DFT results

formula; system; method; remark; molecular adsorption energy (negative if bound) [eV]
a-HfO2 slab with 6.7 surface OH per nm²; "Hf(NO3)4 adsorbed on a full inhibitor layer of aniline (bound by aniline + OH* → C6H6N* + H2O; 4.2 per nm²), less one molecule per cell,, in-plane cell area 1.19 nm²"; optB88-vdW//r²SCAN+rVV10; "not checked against measurements; one patch of a glass that a learned potential made"; -0.99
bare Ru(0001) surface; "bis(cyclopentadienyl)dimethylhafnium adsorbed on a full inhibitor layer of 3-hexyne (bound by hexyne → C6H9* + ½ H2; 3.2 per nm²), less one molecule per cell,, in-plane cell area 1.57 nm²"; r²SCAN+rVV10; not checked against measurements; -0.60
W(110) with a (2×1) array of threefold-coordinated O adatoms at a coverage of 0.5 ML; "tetrakis(dimethylamido)hafnium adsorbed on a full inhibitor layer of aniline (bound by aniline → C6H6N* + ½ H2; 3.5 per nm²), less one molecule per cell,, in-plane cell area 1.70 nm²"; rev-vdW-DF2//r²SCAN+rVV10; not checked against measurements; -0.90
Si(100)-(2×1) surface with one OH and one H per dimer and all OH groups aligned on one side of the row; tricarbonyl(2,3-dimethylbutadiene)ruthenium adsorbed, in-plane cell area 1.18 nm²; ωB97M-V//r²SCAN+rVV10; not checked against measurements; -0.73